Calculated properties

At the r2SCAN+rVV10 level, the reaction B-N + NH3 → B-NH2 + H-N of one molecule with one B-N bond in amorphous SiBCN containing 8 atomic percent hydrogen (modeled as Si$_{28}$B$_{24}$N$_{54}$C$_{8}$H$_{10}$) (at one 1.44 Å bond picked as typical, with the attacked B bonded to 2 N and 1 C, and the leaving N to 2 B and 1 Si at angles of 98° and 129° to the bond, with the molecule beside it, before it reacts) (remark: the glass is a bond-switching model) shows a Bader charge on the attacked B atom of 2.16 e, a leaving N Bader charge of -2.26 e, a Bader charge of the nitrogen from the molecule of -1.45 e and an AIM charge on the hydrogen atom being transferred of 0.48 e.